Be₃CdS₄ (space group P-43m, cubic) by r²SCAN -> Poisson's ratio from the Hill-averaged bulk and shear moduli 0.288, polycrystalline P-wave velocity 6.604 km s⁻¹, shear sound speed (polycrystalline) 3.600 km s⁻¹, Debye characteristic temperature from elastic data 465.2 K
SnP2 (space group Pa-3) by GGA-PBEsol -> Poisson's ratio from the Hill-averaged bulk and shear moduli 0.294, polycrystalline P-wave velocity 5.069 km s⁻¹, shear sound speed (polycrystalline) 2.740 km s⁻¹, Debye characteristic temperature from elastic data 331.2 K
AgBC4N4 (space group P-43m) by BLYP -> Poisson's ratio from the Hill-averaged bulk and shear moduli 0.444, polycrystalline P-wave velocity 4.638 km s⁻¹, shear sound speed (polycrystalline) 1.477 km s⁻¹, Debye characteristic temperature from elastic data 184.1 K
LuCo2As2 (space group I4/mmm) by GGA-PBEsol -> Poisson's ratio from the Hill-averaged bulk and shear moduli 0.301, polycrystalline P-wave velocity 4.824 km s⁻¹, shear sound speed (polycrystalline) 2.572 km s⁻¹, Debye characteristic temperature from elastic data 348.0 K
Cr3Si-type Mo₃Sn by GGA-PBEsol -> Poisson's ratio from the Hill-averaged bulk and shear moduli 0.295, polycrystalline P-wave velocity 6.081 km s⁻¹, shear sound speed (polycrystalline) 3.279 km s⁻¹, Debye characteristic temperature from elastic data 430.2 K
Nb₆MnIn (space group Pm-3, cubic) by r²SCAN -> Poisson's ratio from the Hill-averaged bulk and shear moduli 0.323, polycrystalline P-wave velocity 5.692 km s⁻¹, shear sound speed (polycrystalline) 2.911 km s⁻¹, Debye characteristic temperature from elastic data 374.5 K
Ba₂WInO₆ (space group Fm-3m, cubic) by GGA-PBEsol -> Poisson's ratio from the Hill-averaged bulk and shear moduli 0.296, polycrystalline P-wave velocity 5.721 km s⁻¹, shear sound speed (polycrystalline) 3.078 km s⁻¹, Debye characteristic temperature from elastic data 424.9 K
Ta₃Ni (space group Pm-3n, cubic), in the unit cell of Ta₃Ru by r²SCAN -> Poisson's ratio from the Hill-averaged bulk and shear moduli 0.283, polycrystalline P-wave velocity 4.545 km s⁻¹, shear sound speed (polycrystalline) 2.501 km s⁻¹, Debye characteristic temperature from elastic data 322.9 K
Li₆PO₅Br (space group F-43m, cubic) by SG4 -> Poisson's ratio from the Hill-averaged bulk and shear moduli 0.267, polycrystalline P-wave velocity 6.254 km s⁻¹, shear sound speed (polycrystalline) 3.527 km s⁻¹, Debye characteristic temperature from elastic data 526.5 K
VFePdNi (space group P2/m, monoclinic) by r²SCAN (remark: doubtful) -> Poisson's ratio from the Hill-averaged bulk and shear moduli 0.271, polycrystalline P-wave velocity 5.617 km s⁻¹, shear sound speed (polycrystalline) 3.146 km s⁻¹, Debye characteristic temperature from elastic data 445.1 K
ZrRuCoGa (space group F-43m, cubic) by GGA-PBEsol -> Poisson's ratio from the Hill-averaged bulk and shear moduli 0.305, polycrystalline P-wave velocity 5.874 km s⁻¹, shear sound speed (polycrystalline) 3.111 km s⁻¹, Debye characteristic temperature from elastic data 426.8 K
TlInF6 (space group R-3) by GGA-PBEsol (remark: doubtful: two programs disagree under PBEsol) -> Poisson's ratio from the Hill-averaged bulk and shear moduli 0.151, polycrystalline P-wave velocity 2.594 km s⁻¹
YW₄Cu₃O₁₂ (space group Im-3, cubic), in the unit cell of YCr₄Cu₃O₁₂ by GGA-PBEsol -> Poisson's ratio from the Hill-averaged bulk and shear moduli 0.449
HfBi (space group P2₁3, cubic) by r²SCAN -> Poisson's ratio from the Hill-averaged bulk and shear moduli 0.316, polycrystalline P-wave velocity 3.447 km s⁻¹, shear sound speed (polycrystalline) 1.788 km s⁻¹, Debye characteristic temperature from elastic data 206.9 K
BaTaO3 (space group Pm-3m) by r²SCAN -> Poisson's ratio from the Hill-averaged bulk and shear moduli 0.279, polycrystalline P-wave velocity 6.120 km s⁻¹, shear sound speed (polycrystalline) 3.389 km s⁻¹, Debye characteristic temperature from elastic data 469.3 K
Mg6SnO8 (space group Fm-3m) by GGA-PBEsol -> Poisson's ratio from the Hill-averaged bulk and shear moduli 0.213, polycrystalline P-wave velocity 7.888 km s⁻¹, shear sound speed (polycrystalline) 4.765 km s⁻¹, Debye characteristic temperature from elastic data 718.5 K
MgHf₃N₄ (space group Pm-3m, cubic) by r²SCAN -> Poisson's ratio from the Hill-averaged bulk and shear moduli 0.208, polycrystalline P-wave velocity 6.709 km s⁻¹, shear sound speed (polycrystalline) 4.072 km s⁻¹, Debye characteristic temperature from elastic data 597.2 K
L12 AgCu₃ by GGA-PBEsol -> Poisson's ratio from the Hill-averaged bulk and shear moduli 0.349, polycrystalline P-wave velocity 4.725 km s⁻¹, shear sound speed (polycrystalline) 2.273 km s⁻¹, Debye characteristic temperature from elastic data 325.1 K
CaY2O4 (space group Fd-3m) by r²SCAN -> Poisson's ratio from the Hill-averaged bulk and shear moduli 0.321, polycrystalline P-wave velocity 6.647 km s⁻¹, shear sound speed (polycrystalline) 3.415 km s⁻¹, Debye characteristic temperature from elastic data 453.3 K
NbCoCu₄ (space group F-43m, cubic) by HSE -> Poisson's ratio from the Hill-averaged bulk and shear moduli 0.366, polycrystalline P-wave velocity 5.242 km s⁻¹, shear sound speed (polycrystalline) 2.412 km s⁻¹, Debye characteristic temperature from elastic data 349.5 K
LuCu₆S₈ (space group Fm-3m, cubic) by GGA-PBEsol -> Poisson's ratio from the Hill-averaged bulk and shear moduli 0.407, polycrystalline P-wave velocity 4.747 km s⁻¹, shear sound speed (polycrystalline) 1.877 km s⁻¹, Debye characteristic temperature from elastic data 227.1 K
TaB (tantalum monoboride) (space group Fm-3m, cubic) by HSE -> Poisson's ratio from the Hill-averaged bulk and shear moduli 0.236, polycrystalline P-wave velocity 6.144 km s⁻¹, shear sound speed (polycrystalline) 3.611 km s⁻¹, Debye characteristic temperature from elastic data 520.9 K
Ar (space group Fm-3m), at 4 GPa by LDA -> Poisson's ratio from the Hill-averaged bulk and shear moduli 0.326 [observed: Ar (solid, Fm-3m) at ambient pressure: Poisson's ratio 0.25 (0 K, sonic)]
rock-salt scandium monophosphide (space group Fm-3m, cubic) by GGA-PBEsol -> Poisson's ratio from the Hill-averaged bulk and shear moduli 0.239, polycrystalline P-wave velocity 7.433 km s⁻¹, shear sound speed (polycrystalline) 4.350 km s⁻¹, Debye characteristic temperature from elastic data 546.7 K
Mg₂Pd₆B (space group Fm-3m, cubic) by GGA-PBEsol -> Poisson's ratio from the Hill-averaged bulk and shear moduli 0.339, polycrystalline P-wave velocity 5.122 km s⁻¹, shear sound speed (polycrystalline) 2.528 km s⁻¹, Debye characteristic temperature from elastic data 348.3 K
rock-salt thorium monosulphide by GGA-PBEsol -> Poisson's ratio from the Hill-averaged bulk and shear moduli 0.363
RhCu7 (space group Fm-3m) by GGA-PBEsol -> Poisson's ratio from the Hill-averaged bulk and shear moduli 0.355, polycrystalline P-wave velocity 5.135 km s⁻¹, shear sound speed (polycrystalline) 2.434 km s⁻¹, Debye characteristic temperature from elastic data 359.0 K
Cs2NaInF6 (space group Fm-3m) by r²SCAN -> Poisson's ratio from the Hill-averaged bulk and shear moduli 0.271, polycrystalline P-wave velocity 3.767 km s⁻¹, shear sound speed (polycrystalline) 2.110 km s⁻¹, Debye characteristic temperature from elastic data 269.1 K
PdP2 (space group Pa-3) by r²SCAN -> Poisson's ratio from the Hill-averaged bulk and shear moduli 0.232, polycrystalline P-wave velocity 6.970 km s⁻¹, shear sound speed (polycrystalline) 4.117 km s⁻¹, Debye characteristic temperature from elastic data 542.0 K
MgYIr₄ (space group F-43m, cubic) by GGA-PBEsol -> Poisson's ratio from the Hill-averaged bulk and shear moduli 0.352, polycrystalline P-wave velocity 4.630 km s⁻¹, shear sound speed (polycrystalline) 2.211 km s⁻¹, Debye characteristic temperature from elastic data 288.6 K
Ag₃BiSe₄ (space group P-43m, cubic) by GGA-PBEsol -> Poisson's ratio from the Hill-averaged bulk and shear moduli 0.426, polycrystalline P-wave velocity 3.201 km s⁻¹, shear sound speed (polycrystalline) 1.151 km s⁻¹, Debye characteristic temperature from elastic data 129.2 K
BaBiN₃ (space group Pm-3m, cubic), in the unit cell of BaBiO₃ by GGA-PBEsol -> Poisson's ratio from the Hill-averaged bulk and shear moduli 0.344, polycrystalline P-wave velocity 4.273 km s⁻¹, shear sound speed (polycrystalline) 2.084 km s⁻¹, Debye characteristic temperature from elastic data 273.7 K